{"compound": "Mo2NbHf", "space_group": "No. 225", "method": "MGGAC", "density of states within about 0.2 eV of the Fermi energy [states/eV per atom]": 1.141, "⟨vF⟩ [10⁵ m/s]": 5.284}
{"compound": "InPtRh2", "space_group": "No. 123", "method": "PET-OMat-S (machine-learned potential)", "bulk elastic modulus [GPa]": 189}
{"compound": "Co2Sr2OSe2F2", "space_group": "No. 139", "system": "under 12 GPa pressure", "method": "DFT (PBEsol)", "mean atomic volume [Å3/atom]": 13.5}
{"compound": "AgRbF2", "space_group": "No. 166", "method": "vdW-DF2", "elastic stiffness constant C13 [GPa]": 28.19, "elastic stiffness constant C33 [GPa]": 77.41, "elastic stiffness constant C44 [GPa]": 3.11, "Poisson's ratio νH in the Hill approximation": 0.421, "polycrystalline longitudinal elastic wave velocity vl [km s⁻¹]": 2.843, "aggregate shear-wave velocity VS [km s⁻¹]": 1.048}
{"compound": "ordered ScP0.25As0.75", "space_group": "No. 65", "method": "DFT (PBEsol)", "remark": "without LO-TO splitting", "ω_max(Γ) [cm^-1]": 297}
{"compound": "Ag2SnSSe2", "space_group": "Cmc21", "method": "r²SCAN0", "calculated smallest direct gap [eV]": 1.772}
{"compound": "SrMgZn2Ge2", "space_group": "P-3m1", "system": "-2.4% biaxial strain in the (0001) plane", "method": "r2SCAN meta-GGA", "softest optical mode frequency at q = 0 (negative if unstable) [cm^-1]": 58.21}
{"compound": "CdHgSe2", "space_group": "Cm", "system": "+0.75% biaxial strain in the (001) plane", "method": "MS2", "remark": "doubtful: the gap is so narrow that the bands may be crossed or inverted", "calculated smallest direct gap [eV]": 0.067}
{"compound": "LiAgAl2Te4", "space_group": "I-4", "method": "HSEsol", "calculated electronic band gap [eV]": 2.76}
{"compound": "Mo2Al", "space_group": "Fmmm", "method": "EAM (force field)", "remark": "doubtful: it relaxed to a cell whose proportions differ from the given one's by over 8%; without LO-TO splitting", "ω_max(Γ) [cm^-1]": 250}
{"compound": "lanthanum copper oxytelluride", "space_group": "No. 129", "system": "with the lattice vectors of AcCuOTe", "method": "SevenNet-0 (machine-learned potential)", "softest optical mode frequency at q = 0 (negative if unstable) [cm^-1]": -28.91}
{"compound": "lutetium nickel borocarbide", "space_group": "No. 139", "method": "AM05", "density of states within about 0.2 eV of the Fermi energy [states/eV per atom]": 0.508}
{"compound": "AlPd3", "space_group": "No. 221", "method": "DFT (PBEsol)", "remark": "without LO-TO splitting", "ω_max(Γ) [cm^-1]": 240}
{"compound": "W3Zn2CdGe6", "space_group": "Fmmm", "method": "r2SCAN meta-GGA", "E_f [eV atom⁻¹]": 0.54}
{"compound": "Pt3BaO6", "space_group": "No. 65", "method": "DFT (PBEsol)", "bulk elastic modulus [GPa]": 187}
{"compound": "orthorhombic vanadium pentoxide", "space_group": "No. 59", "method": "r2SCAN meta-GGA", "softest optical mode frequency at q = 0 (negative if unstable) [cm^-1]": 66.19, "average high-frequency dielectric constant": 5.007, "direction-averaged n(0)": 2.237, "expt.": "electronic permittivity 4, refractive index 2.42"}
{"compound": "InAsS", "space_group": "No. 11", "system": "uniaxial [100] strain of +1.6%", "method": "BEEF-vdW", "remark": "without LO-TO splitting", "ω_max(Γ) [cm^-1]": 277}
{"compound": "1T-zirconium ditelluride", "system": "uniaxial [1-100] strain of +3%", "method": "DFT-LDA", "softest optical mode frequency at q = 0 (negative if unstable) [cm^-1]": 103.2}
{"compound": "Sn4NiPd", "space_group": "No. 123", "method": "r2SCAN meta-GGA", "E_f [eV atom⁻¹]": -0.23}
{"compound": "AgW3", "space_group": "No. 65", "method": "r2SCAN meta-GGA", "mean atomic volume [Å3/atom]": 16.2}
{"compound": "Pt3Au2", "space_group": "P-3m1", "system": "+1% biaxial strain in the (11-20) plane", "method": "r2SCAN meta-GGA", "mean atomic volume [Å3/atom]": 16.3}
{"compound": "Al3GaIn2N6", "space_group": "No. 157", "method": "TASK", "directionally averaged hole effective mass (harmonic mean) [mₑ]": 0.613}
{"compound": "ordered ZnS0.25Te0.75", "space_group": "No. 156", "method": "optB88-vdW", "remark": "without LO-TO splitting", "ω_max(Γ) [cm^-1]": 299}
{"compound": "Sn4Co2Mn", "space_group": "No. 166", "method": "DFT (PBEsol)", "mean atomic volume [Å3/atom]": 16.6}